Computed values

1. ZrRhPdAg [Pmmm]: SOGGA volume 15.7 Å³ per atom
2. AlGaSSe2 [Pmm2, #25], (2+2) SL: DFT (PBEsol) onset of strong absorption (10 per μm) 3.303 eV, reflectance at 589 nm 21.13 %, refractive index at 589 nm 2.701, extinction coefficient at 589 nm 0.000, refractive index at 193 nm 1.893, extinction coefficient at 193 nm 2.260
3. BaAg2SbAs [I4mm, #107], (1+1) SL: WC (remark: doubtful: it includes the strain energy of another functional's geometry) formation energy -0.48 eV per atom
4. UCuSn [P63/mmc]: rVV10 theoretical band gap 0.00 eV; vs measured: band gap = 0 eV (CaIn2 type, a metal, no gap)
5. Sc6Ru4FeCo [Pmma, #51], (2+2) SL: HSE06 hybrid DFT density of states within about 0.4 eV of the Fermi level 0.420 states/eV per atom, spin polarisation near the Fermi level -18.66 %, largest spin moment on one atom 2.960 μB
6. GdTi2Ir2 [I4/mmm, #139]: MACE-MPA-0 (machine-learned potential) volume 19.7 Å³ per atom
7. NiSiGe [P4/mmm, #123], (2+2) SL: SevenNet-0 (machine-learned potential) shear modulus (Hill average) 22.53 GPa, Young's modulus (Hill average) 63.72 GPa, Poisson's ratio (Hill average) 0.414, longitudinal speed of sound in a polycrystal 5.035 km/s, transverse speed of sound in a polycrystal 1.925 km/s, elastic Debye temperature 266.5 K
8. Nb2RuPt3 [R-3m]: r2SCAN meta-GGA density of states within about 0.4 eV of the Fermi level 1.137 states/eV per atom
9. LaYIr2AlGa2 [Cm, #8], (2+2) SL: r2SCAN meta-GGA density of states within about 0.4 eV of the Fermi level 0.473 states/eV per atom
10. ordered HfZrCSe0.5S0.5 [P-6m2, #187], (3+3) SL: r2SCAN meta-GGA density 8.928 g/cm³, mean distance to the nearest neighbour 2.412 Å, lattice constant a 3.432 Å, lattice constant c 36.90 Å, mean distance from S to its 6 nearest neighbours 2.681 Å, mean distance from Se to its 6 nearest neighbours 2.777 Å
11. GaBiS [C2/m, #12]: HSE06+D3 theoretical band gap 0.74 eV
12. Sc2Fe2CoAl [C2/m, #12]: PET-OMat-S (machine-learned potential) volume 14.8 Å³ per atom
13. MnCdSe2 [P-6m2], 2 + 2 superlattice: TASK (remark: not the ground state) magnetic moment 1.25 μB per atom
14. zirconium diselenide (ZrSe2) [R3m, #160]: rVV10 density of states within about 0.4 eV of the Fermi level 0.571 states/eV per atom, shear modulus (Hill average) 16.43 GPa, Young's modulus (Hill average) 43.05 GPa, elastic constant C11 108.2 GPa, elastic constant C12 42.77 GPa, elastic constant C13 11.85 GPa
15. Ta2Nb2Mn3Fe [Pmm2, #25], (4+4) SL: PET-OMat-S (machine-learned potential) volume 14.4 Å³ per atom
16. CrSCl, sheet, two layers, turned 180°, Cl over Cr: rVV10 largest spin moment on one atom 2.827 μB, binding energy of the two layers 0.300 J/m²
17. TaNb2WGa2 [P4mm, #99], (1+1) SL: DFT (PBEsol) density of states within about 0.4 eV of the Fermi level 0.683 states/eV per atom
18. Ni3Pd3Cd2 [P-3m1], 2 + 2 superlattice: MACE-MPA-0 (machine-learned potential) shear modulus (Hill average) 39.63 GPa, Young's modulus (Hill average) 106.6 GPa, Poisson's ratio (Hill average) 0.345, longitudinal speed of sound in a polycrystal 4.108 km/s, transverse speed of sound in a polycrystal 1.996 km/s, elastic Debye temperature 270.6 K
19. HfZr6In [P-6m2, #187]: PET-OMat-S (machine-learned potential) shear modulus (Hill average) 32.67 GPa, Young's modulus (Hill average) 87.66 GPa, elastic constant C11 133.9 GPa, elastic constant C12 77.05 GPa, elastic constant C13 61.14 GPa, elastic constant C33 163.4 GPa
20. Sr3Ca3Sn2O [P-3m1], 2 + 2 superlattice: MACE-MPA-0 (machine-learned potential) volume 29.2 Å³ per atom
21. ordered CsPbAs0.5P0.5 [R3m, #160], (2+2) SL: LAK formation energy -0.43 eV per atom
22. CaMnSbH [P4/nmm, #129]: DFT (PBEsol) (remark: not the ground state) theoretical band gap 0.00 eV
23. HfSnPb [C2/m], 2 + 2 superlattice: DFT (PBEsol) formation energy -0.12 eV per atom
24. NbMoW6 [Pmmn, #59], (2+2) SL: r2SCAN+rVV10+SOC (remark: doubtful: it includes the strain energy of another functional's geometry) formation energy -0.02 eV per atom